GeSnO2 (Cmc21) by rVV10 → electron effective mass 0.43 mₑ
InAl5PAs5 (Cm) by DFT-r2SCAN (remark: doubtful) → electron effective mass 0.32 mₑ
monoclinic TaNbP2O10 (Pm) by DFT-PBE → electron effective mass 2.63 mₑ
rhombohedral CaZn5O6 (R3) by DFT-r2SCAN → electron effective mass 0.24 mₑ
Ge2SiN4 (P21/m) by DFT-PBE → electron effective mass 0.33 mₑ
rhombohedral magnesium silicon nitride (R3m) by DFT (LDA) → electron effective mass 0.40 mₑ
rhombohedral ordered Hf0.4Zr0.6O2 (R-3m), (11-20) biaxial strain, ε = -1.5% by DFT-PBE → electron effective mass 0.87 mₑ
WMoS4 (P-6m2), +3% biaxial strain in the (0001) plane by optB88-vdW → electron effective mass 0.63 mₑ
trigonal ordered Ga0.5Al0.5As (P3m1), (0001) biaxial strain, ε = +1.2% by revPBE+SOC → electron effective mass 0.12 mₑ
Pb2HfTiO6 (I4mm), -1% biaxial strain in the (100) plane by DFT-PBEsol (remark: doubtful) → electron effective mass 0.83 mₑ
trigonal ordered GaTe0.5Se0.5 (P3m1) by DFT-PBEsol (remark: doubtful: the gap is so narrow that the bands may be inverted) → electron effective mass 0.06 mₑ
HfO2 (P42/nmc), +1.5% biaxial strain in the (001) plane by DFT-PBE → electron effective mass 0.79 mₑ